Simulation summary

## CaCo2As2 (I4/mmm), neutral As vacancy, 25-atom cell, from the pure elements
DFT-PBEsol results
E$_f$: 3.14 eV

## LiAgAu$_2$I$_8$ (P-1), neutral gold-site vacancy (VAu) (site 2 of 2), 24-atom cell, from the pure elements
PET-OMat-S+D3(BJ) (machine-learned potential) results
E$_f$: 0.98 eV

## In$_3$NAs$_2$ (P3m1), neutral nitrogen antisite on the arsenic site (NAs) (site 2 of 2), 24-atom cell, from the pure elements
MACE-MPA-0 (machine-learned potential) results
E$_f$: 0.95 eV

## Ga3AlAs4 (Amm2), neutral Ga interstitial, 32-atom cell, from the pure elements
DFT-PBEsol results
remark: doubtful
E$_f$: 2.98 eV

## V$_2$TaMoC$_4$ (C2/m), neutral molybdenum-site vacancy (v$_{Mo}$), 32-atom cell, from the pure elements
r²SCAN+D3(BJ)+SOC results
remark: doubtful: it includes the strain energy of another functional's geometry
E$_f$: 2.78 eV

## NbW$_2$MoSi$_8$ (P2/m), neutral tungsten-site vacancy (VW) (site 1 of 2), 24-atom cell, from the pure elements
DFT (LDA) results
E$_f$: 3.70 eV

## La4Mg3Zn (Im-3m), neutral La vacancy, 32-atom cell, from the pure elements
DFT (r2SCAN) results
E$_f$: 2.03 eV

## Cu$_2$O (Pn-3m), neutral oxygen-site vacancy (VO), 24-atom cell, O-rich
DFT-PBE results
remark: doubtful
E$_f$: 2.23 eV

## Mg$_2$Ga$_3$AlO$_8$ (Imm2), neutral gallium-site vacancy (VGa) (4-fold site), 28-atom cell, from the pure elements
PET-OMat-S (machine-learned potential) results
E$_f$: 9.20 eV

## stannite copper zinc germanium sulfide (#121), neutral point defect Vac_Ge, 32-atom supercell, elemental reference states
MACE-MPA-0 (machine-learned potential) results
E$_f$: 2.85 eV

## In$_3$GaP$_4$ (P-43m), neutral hydrogen interstitial (H$_{i}$), 32-atom cell, from the pure elements
MACE-MPA-0 (machine-learned potential) results
E$_f$: 0.97 eV

## HfZrTiN$_3$ (P3m1), neutral zirconium-site vacancy (VZr), 24-atom cell, from the pure elements
MACE-MPA-0 (machine-learned potential) results
E$_f$: 2.65 eV

## Ti2HfCN2 (I4/mmm), neutral N interstitial, 30-atom cell, from the pure elements
SCAN results
remark: doubtful: it includes the strain energy of another functional's geometry
E$_f$: 2.32 eV

## HfSSe, neutral hafnium-site vacancy (VHf) (next to 4 S and 2 Se) in a sheet, 36-atom cell, from the pure elements
MACE-MPA-0 (machine-learned potential) results
E$_f$: 7.04 eV

## LaPdCu$_4$ (R3m), neutral palladium-site vacancy (VPd), 24-atom cell, from the pure elements
DFT-PBE results
remark: doubtful: it includes the strain energy of another functional's geometry
E$_f$: 1.16 eV

## PbSi$_5$C$_6$ (P3m1), neutral copper interstitial (Cu$_{i}$), 36-atom cell, from the pure elements
DFT (r2SCAN) results
remark: doubtful: it includes the strain energy of another functional's geometry
E$_f$: 4.69 eV

## ZrNCl (R-3m), neutral N vacancy, 24-atom cell, from the pure elements
DFT (LDA) results
remark: doubtful: it includes the strain energy of another functional's geometry
E$_f$: 3.80 eV

## GaInAsSb (Pmm2), neutral arsenic antisite on the antimony site (AsSb), 32-atom cell, from the pure elements
PET-OMAD-S (machine-learned potential) results
E$_f$: -0.31 eV

## AlPS$_2$Se$_2$ (P-4), neutral aluminum antisite on the phosphorus site (AlP), 24-atom cell, from the pure elements
PBEsol+D3 results
remark: doubtful: it includes the strain energy of another functional's geometry
E$_f$: 0.42 eV

## Ni$_3$Al$_5$ (C2/m), neutral aluminum-site vacancy (VAl) (next to 7 Al and 5 Ni), 32-atom cell, Al-rich
DFT-PBEsol results
E$_f$: 1.32 eV

## LaIrIn$_5$ (P4/mmm), neutral lanthanum-site vacancy (VLa), 28-atom cell, from the pure elements
DFT (r2SCAN) results
remark: doubtful: it includes the strain energy of another functional's geometry
E$_f$: 3.27 eV

## P$_4$S$_3$Se$_3$ (Cm), neutral sulfur-site vacancy (VS) (3-fold site), 30-atom cell, from the pure elements
PET-OMAD-S (machine-learned potential) results
remark: doubtful: it includes the strain energy of another functional's geometry
E$_f$: 1.43 eV

## HfTe$_2$ (P-3m1), neutral native hafnium interstitial (Hf$_{i}$), under +1.2% of biaxial strain in the (0001) plane, 27-atom cell, Te-rich
vdW-DF2 results
remark: doubtful: it includes the strain energy of another functional's geometry
E$_f$: 3.42 eV

## Hf3S2Se2Te2, neutral Te vacancy in a sheet, 27-atom cell, from the pure elements
DFT-PBE results
remark: doubtful: it includes the strain energy of another functional's geometry
E$_f$: 2.36 eV